Calculated properties

LAK gives TiNb3Si8 (Cm) a theoretical bandgap energy of 0.00 eV.

r2SCAN+SOC predicts that rhombohedral BaPtZnIn (R3m) (uniaxial [0001] strain of +1.5%) has a theoretical bandgap energy of 0.00 eV.